formula  symmetry  case  functional  remark  result
NbScMg2O6  C2/m  -  PBEsol  -  hole conductivity effective mass (directional harmonic mean) 1.100 m₀; G_VRH 89.10 GPa; Hill-averaged Young's modulus 229.2 GPa; νH 0.286; polycrystalline longitudinal elastic wave velocity vl 8.386 km/s
Y2AsO2  I4/mmm  -  HSE06  -  volume per atom 18.2 Å³ per atom
Zn3Rh3Ir3V2Ta  Imm2  -  AM05  doubtful: it includes the strain energy of another functional's geometry  heat of formation -0.46 eV per atom
CaSrBa2Te4  P2/m  -  r²SCAN  doubtful  electron band mass 0.38 m₀
Ba4P2O  Cmce  (001) in-plane biaxial strain of +0.5%  PET-MAD-S 1.6 (machine-learned potential)  -  strain energy per atom 0.306 meV/atom; half-trace of the in-plane stress tensor (compression negative) 0.295 GPa
TiTa4  R-3m  -2.4% biaxial strain in the (0001) plane  PBEsol  -  volume per atom 17.0 Å³ per atom
Ba2Cu2CoO2Se2  I4/mmm  -  r²SCAN  doubtful  G_VRH 21.51 GPa; Hill-averaged Young's modulus 58.61 GPa; elastic stiffness constant C11 128.2 GPa; elastic stiffness constant C12 32.69 GPa; elastic stiffness constant C13 56.20 GPa; elastic stiffness constant C33 94.36 GPa
ZnO  F-43m  -2.4% uniaxial strain along [110], other dimensions held  CHGNet 0.3.0 (machine-learned potential)  -  frequency of the lowest Γ-point optical mode (negative values denote imaginary frequencies) 344.3 cm⁻¹
1T-vanadium disulfide  -  -  r²SCAN  -  net spin moment 0.33 μB per atom
Zn3BeTe4  P-43m  -  BLYP+D3(BJ)-ATM  -  volume per atom 26.4 Å³ per atom
AgScMg4  P4/mmm  -  r²SCAN  without LO-TO splitting  top zone-centre optical mode 254 cm⁻¹
strontium peroxide (SrO2)  Immm  [100] axis strained uniaxially by -2%  MACE-MPA-0+D3(BJ) (machine-learned potential)  -  strain energy per atom 1.844 meV/atom; uniaxial stress (+ tensile, − compressive) -1.925 GPa
Ag3LiY2Ba2  I4mm  [001] axis strained uniaxially by -1.5%  SOGGA11  -  theoretical band gap 0.00 eV
Al2Ni5  R-3m  -  SevenNet-0 (machine-learned potential)  -  volume per atom 11.5 Å³ per atom
MgHgO2  R-3m  -  vdW-DF-C09  -  elastic stiffness constant C44 -6.41 GPa
Rh5Ti  Cmmm  -  PBEsol  -  heat of formation -0.41 eV per atom
BiNi4P3Te4  P3m1  -  optB88-vdW  doubtful: it includes the strain energy of another functional's geometry  ΔE_mix vs. P3m1 NiPTe and P3m1 NiBiTe 4.800 meV/atom
Ga3In2P4Sb  R3m  (0001) in-plane biaxial strain of +0.8%  HSE06  -  theoretical band gap 0.35 eV
WGeSi  I4mm  -  TPSS  -  theoretical band gap 0.00 eV
VTi3CN3  P4mm  -  vdW-DF2  -  volume per atom 10.0 Å³ per atom
In2ScGaN4  Cm  (100) in-plane biaxial strain of +1%  MACE-MPA-0 (machine-learned potential)  -  frequency of the lowest Γ-point optical mode (negative values denote imaginary frequencies) 56.62 cm⁻¹
MoTiSiC3  P3m1  -  HISS  -  electronic DOS in a window of about ±0.2 eV centered on the Fermi energy 0.276 states/eV per atom
alpha-titanium  -  -  r²SCAN  -  ρ0λ along c 10.47 10⁻¹⁶ Ω m²
Hg5SSe4  R3m  -  PBEsol  without LO-TO splitting  top zone-centre optical mode 246 cm⁻¹